We ran GGA-PBEsol on Ir2CoAl3 (space group C2/m, no. 12) (remark: doubtful) and found that its density of electronic states g(E) within roughly 0.4 eV on either side of the Fermi level is 0.335 states/eV per atom and its spin polarization ratio near the Fermi energy is 8.12 %. When MoV3O8 (space group Cm, no. 8) (at 3 GPa) is calculated with vdW-DF-C09, the density of electronic states g(E) within roughly 0.4 eV on either side of the Fermi level is 0.412 states/eV per atom. When RhCu3Al8 (space group C2) (-2.4% biaxial strain in the (001) plane) is calculated with optB88-vdW, the density of electronic states g(E) within roughly 0.4 eV on either side of the Fermi level is 0.335 states/eV per atom. When SnGeSi4 (space group Cm) (+2.4% uniaxial strain along [100]) is calculated with GGA-PBE, the density of electronic states g(E) within roughly 0.4 eV on either side of the Fermi level is 0.048 states/eV per atom.